- bare TiN(100), reaction RuO4 → RuO3* + O* at a full inhibitor layer of N,N-dimethylaniline (bound by PhNMe2 → C8H10N* + ½ H2; 2.2 per nm²), less one molecule per cell,, 1.78 nm² cell: rev-vdW-DF2//r2SCAN+rVV10 (remark: not checked against measurements; its electronic state is in doubt; other bonds change too) ΔE, separated reactants → adsorbed products -7.72 eV
- Pca2_1 ZrO2:(Y,Sc) with 6.25% Y and 6.25% Sc on the cation sublattice and 3.12% charge-compensating V_O on the O sublattice, unstressed, one Zr28Y2Sc2O62 special quasi-random structure, single-domain, long axis labelled 1, positive 3 along the polarization relative to the fluorite parent phase: DFT-LDA (remark: not checked against measurements; a more distorted form of the stress-free polar phase is lower) stiffness matrix element C11 332 GPa, stiffness matrix element C22 384 GPa, stiffness matrix element C33 390 GPa, stiffness matrix element C23 139 GPa, stiffness matrix element C13 130 GPa, stiffness matrix element C12 161 GPa
- the aqueous cleavage of the Si-O bond of Si(OSiH3)2(OH)-OSiH3 (a cluster model of SiO2) by water (helped by H2SO4), 3 further explicit waters, etchant at 1 mol/L, its parts already together, associative path: PBE0-D3(BJ)/SMD//B3LYP-D4 (remark: this method missed its lab check) reactant-complex free energy at 25 °C, referenced to the free reactants 28.5 kJ/mol, Gibbs free energy of the first transition state (Si-O bond formation) relative to the separated reactants at 25 °C 77.6 kJ/mol, relative Gibbs energy of intermediate 1 (adduct, 25 °C, separated reactants = 0) 73.2 kJ/mol, G_rel of intermediate 2 (adduct, 25 °C, reference: reactants at infinite separation) 68.4 kJ/mol, relative Gibbs energy of TS3 (Si-O scission and H transfer, 25 °C, separated reactants = 0) 73.1 kJ/mol, relative free energy of the product complex (PC) at 25 °C, with the sum of the isolated reactants set to zero 38.0 kJ/mol
- an isolated pair of neutral Cl and Bi atoms, lowest electronic state found, spin-unrestricted: scalar-relativistic r2SCAN S² expectation value at an internuclear distance of 1.3 Å 2.01, S² expectation value at an internuclear distance of 1.4 Å 2.01, S² expectation value at an internuclear distance of 1.5 Å 2.01, S² expectation value at an internuclear distance of 1.6 Å 2.01, S² expectation value at an internuclear distance of 1.8 Å 2.01, S² expectation value at an internuclear distance of 2 Å 2.01
- ZrO2 (Pca2₁) doped with C at 3.12% of the cation sublattice, zero external stress, random alloy modelled by one Zr31CO64 SQS: DFT (r2SCAN) (remark: not checked against measurements) a-axis lattice constant 5.286 Å, b lattice parameter 5.078 Å, c-axis lattice parameter 5.099 Å
- amorphous InGaZnO4 of low density (5.24 g/cm³), O atom (bonded to 2 In and 1 Zn; to 2 In and 2 Zn without the defect; 2.39 Å from the defect) at an O vacancy holding one H (charge -1; as H on metal; the missing O was bonded to 2 In and 1 Zn; nearest metals In at 1.6 Å, In at 1.8 Å, Zn at 2.2 Å, Zn at 2.6 Å and In at 3.4 Å): DFT (r2SCAN) (remark: not checked against measurements; a learned potential made the glass; metals trap two of the electrons, and in HSE06 such forms are almost never as stable as charge +1; without the cell's charged background, about 0.2 eV higher per unit of positive charge; with the core hole its sign may differ) initial-state O 1s core-level binding energy shift relative to the O average in the defect-free film -0.32 eV, initial-state O 1s core-level shift (CLS) from the same atom's binding energy in the pristine structure -0.32 eV
- aqueous equilibrium [Ce(NH3)(H2O)8]³⁺ ⇌ [Ce(NH3)(OH)(H2O)6]²⁺ + H2O + H⁺: PBE0-D3(BJ)/SMD//B3LYP-D4 with no outer waters and a literature proton hydration energy (remark: the same calculation in ωB97M-V/SMD missed its lab check; the method's mean absolute error on like measurements is 4.1 log units) dissociation constant (pKa, 25 °C) 8.1
- Si(100)-(2×1):Cl with one Cl on each dimer atom, etch step (*Ge)2SiCl2 + HCl(g) → (*Ge)SiCl3 + *GeH (HCl breaking the Si-Ge back bond; once the site has reacted with 1 Cl2; Ge in place of three of the site's Si neighbours), 1.18 nm² supercell: r2SCAN+rVV10 (remark: includes the strain of a crowded layer) zero-point correction to the activation barrier from the adsorbed state -0.04 eV, zero-point correction to the apparent activation barrier, measured from the separated reactants -0.02 eV, ZPE contribution to the adsorption energy of the unreacted adsorbed state 0.02 eV, ZPVE correction to ΔE_rxn (product relative to separated reactants) 0.06 eV
- rubidium–molybdenum neutral-atom pair in isolation, lowest potential curve found, separated-atom asymptote set to zero: scalar-relativistic Hartree-Fock (remark: not checked against measurements) V(r = 0.3 Å) 9636.8 eV, V(r = 0.4 Å) 4544.2 eV, V(r = 0.45 Å) 3292.2 eV, V(r = 0.5 Å) 2347.8 eV, V(r = 0.6 Å) 1285.2 eV, V(r = 0.7 Å) 771.3 eV
- adsorbate-free Mo (110) facet, surface Mo atom (bonded to 10 Mo, and to Si of the adsorbate; 0.1 Å above the adsorbate-free surface's top heavy atom) beside the adsorbed product of the step SiH3(NiPr2) → SiH3* + NiPr2*, at a coverage of 0.89/nm²: r2SCAN ΔSCF on r2SCAN+rVV10 geometries (remark: its lab check passed, but had no case like this; the product may have lower forms) binding energy of the Mo 3d5/2 photoemission line (zero at the Fermi level, calibrated using one measured line) 227.67 eV, Mo 3d5/2 binding energy shift relative to the substrate peak -0.22 eV, initial-state term of ΔEB(Mo 3d5/2) relative to the substrate line -0.13 eV, final-state (screening) contribution to the Mo 3d5/2 binding energy shift from the substrate line -0.09 eV
- B2 PdCu [Pm-3m]: RPBE + Boltzmann transport (remark: the same calculation in r2SCAN missed its lab check) phonon-limited electron mean free path at 295 K, calculated as ρλ divided by the phonon-limited resistivity 22.7 nm, current-weighted average mean free path of electrons at 295 K 30.6 nm
- amorphous SiO2 with 4.1 OH per nm², surface O atom (bonded to 2 Si, and to Al of the adsorbate; 0.7 Å below the adsorbate-free surface's top heavy atom) beside reacted AlMe3 (split into C2H6Al (on O) and CH3 (on Si)), coverage 0.69 per nm²: r2SCAN+rVV10 (remark: one small patch, and a learned potential made the glass; the surface is metastable, as it has a lower form; other products may be lower) distance from O to its nearest bonded Si neighbour 1.68 Å, distance from O to its farthest bonded Si neighbor 1.71 Å, r(O_surf–Al_ads) 2.04 Å
- Mg-doped tetragonal (P42/nmc) HfO2 with Mg on 3.12% of cation sites and compensating vacancies on 1.56% of O sites, film constrained in plane to the (111) net of the polar phase, biaxially strained by -3%, own lowest-energy orientation, alloy modeled by one Hf31MgO63 SQS: r2SCAN+rVV10 (remark: this method missed its lab check; the tetragonal cell is distorted, and is tetragonal only on average) ΔE relative to the polar Pca2_1 film -12.3 meV per formula unit
- hydrolytic cleavage of the Ge–F bond of [GeF4–F]⁻ by aqueous acid (H3O⁺), associative pathway, 3 additional explicit waters, etchant concentration 1 mol/L: ωB97M-V/SMD//B3LYP-D4 (remark: this method missed its lab check; a structure keeps a stray imaginary mode) Gibbs free energy of the first transition state (Ge-O bond formation) relative to the separated reactants at 25 °C 33.3 kJ/mol
- a-In–Ga–Zn–O with cation ratio In:Ga:Zn = 3:1:2, O atom (bonded to 2 In, 1 Ga and 1 Zn; 2.86 Å from the defect) at an O vacancy (charge +2; the missing O was bonded to 3 In and 1 Zn; nearest metals In at 2.4 Å, In at 2.4 Å, In at 2.4 Å, Zn at 2.9 Å and In at 3.2 Å): LAK on r2SCAN geometries (remark: such values missed their lab check; a learned potential made the glass) NQCC C_Q for ¹⁷O -3.78 MHz
- wurtzite GaN containing 41.7 at.% yttrium relative to total cations, fully relaxed, single Ga28Y20N48 SQS, single domain: hybrid DFT (HSE06) (remark: the same calculation in r2SCAN+rVV10 missed its lab check) d33 23.2 pm/V, d31 -9.8 pm/V, d15 -5.3 pm/V, d33,f of a substrate-clamped film along the c axis 10.98 pm/V
- first transition state in the aqueous cleavage of the Ge-Ge bond of GeH3-GeH3 (a cluster model of germanium) by OH⁻, 3 further explicit waters, etchant at 1 mol/L, direct path with no adduct; at this point: Ge-O forms, Ge-Ge breaks and H transfer: B3LYP-D4/C-PCM length of the Ge–Ge bond to the leaving group 3.008 Å, magnitude of the unstable-mode frequency 62 1/cm, length of the forming Ge–O bond 1.944 Å, forming bond–leaving group bond angle 176 deg
- bare Ru(0001), reaction Hthd → thd* + H* (by O-H scission; Hthd = 2,2,6,6-tetramethyl-3,5-heptanedione (enol)), 1.57 nm² cell: optB88-vdW//r2SCAN+rVV10 (remark: r2SCAN+rVV10 missed its lab check on barriers) Ea from the adsorbed state 0.76 eV, apparent activation energy relative to the separated reactants -1.09 eV
- uncovered Pt(111) substrate, one impact of a neutral 6.8 eV Xe atom, 45° off-normal incidence, aimed along a line 1.31 Å from one top-layer Pt atom and 1.61 Å from another, substrate temperature 0 K, depths relative to the highest substrate atom, negative above it: r2SCAN molecular dynamics (remark: one trajectory, not a mean) projectile depth d(t = 129.2 fs) -1.79 Å, projectile depth d(t = 135 fs) -1.78 Å, projectile depth d(t = 191.3 fs) -2.29 Å, projectile depth d(t = 243.1 fs) -3.03 Å, projectile depth d(t = 294.7 fs) -3.78 Å, projectile depth d(t = 346.7 fs) -4.52 Å
- bare (001)-oriented C54 TiSi2 compared to amorphous SiO2 having 4.1 OH sites per square nanometer, initial uptake of tricarbonyl(trimethylenemethane)ruthenium after the inhibitor pyridine (100 Pa; a layer with a one-molecule gap in each cell wherever it stays), P_prec = 10 Pa: transition-state theory on rev-vdW-DF2//r2SCAN+rVV10 (no better than guessing on published processes) (remark: this method missed its lab check on sticking probabilities; first steps on ideal surfaces, not a film's selectivity; one patch of a glass that a learned potential made; the limits are for a further step that takes 1 s or no time; the reference surface relaxed to a lower form; the slab has a lower form; this approach missed its lab check on selectivity; uptake on TiSi2(001) is rough) lower limit of log10(uptake rate on TiSi2(001) / uptake rate on SiO2) at 250 °C -9.6, lower limit of log10(uptake rate on TiSi2(001) / uptake rate on SiO2) at 350 °C -8.1, upper limit of the base-10 logarithm of the uptake rate on TiSi2(001) relative to SiO2 at 250 °C -7.2, upper limit of the base-10 logarithm of the uptake rate on TiSi2(001) relative to SiO2 at 350 °C -4.1
- O in place of one Si atom in the top plane of the Si-terminated PtSi(011) surface, axes b < a < c, O relaxes off the site: r2SCAN+rVV10 on rescaled rev-vdW-DF2 geometries (remark: the same calculation in rev-vdW-DF2 missed its lab check on pure metals; a host atom moved far off its site; metastable, as the impurity lies lower away from the site) substitution energy of O for Si (O referenced to gas-phase H2O minus H2, Si to solid Si) 1.30 eV, segregation energy E_seg with respect to the same type of site at a depth of 5.1 Å (negative if this site is favoured) -1.65 eV
- a-In–Ga–Zn–O with cation ratio In:Ga:Zn = 1:1:4, Zn atom (bonded to 4 O; 2.85 Å from the defect) at an O vacancy holding one H (charge -1; as H on metal; the missing O was bonded to 1 In and 2 Zn; nearest metals Zn at 1.9 Å, Zn at 1.9 Å, In at 2.5 Å, Zn at 3.0 Å and Ga at 3.1 Å): DFT (r2SCAN) (remark: such values missed their lab check; a learned potential made the glass; metals trap two of the electrons, and in HSE06 such forms are almost never as stable as charge +1; includes a lasting rearrangement of the glass) C_Q (e²qQ/h) of ⁶⁷Zn 17.8 MHz, electric-field-gradient (EFG) asymmetry η 0.16
- C2H2 adsorbed on Ni/Si-terminated NiSi(111): detailed balance with unit sticking on RPBE//rev-vdW-DF2 (remark: the same calculation in rev-vdW-DF2 missed its lab check on binding energies) base-10 logarithm of the desorption rate constant in s⁻¹ at 200 °C -5.7, base-10 logarithm of the desorption rate constant in s⁻¹ at 300 °C -1.7, base-10 logarithm of the desorption rate constant in s⁻¹ at 400 °C 1.1
- bare GaN(10-10), Cl atom (bonded to Ga of the surface) of the adsorbed product of the step MoO2Cl2 → MoO2Cl* + Cl*, coverage 1.01 per nm²: r2SCAN on r2SCAN+rVV10 geometries (remark: the product may have lower forms) ground-state Bader charge of Cl -0.59 e, final-state Bader charge of Cl, including the core-hole charge 0.10 e, Bader electron gain ΔN of the adsorbate in response to core ionization (overestimates the transferred charge) 0.26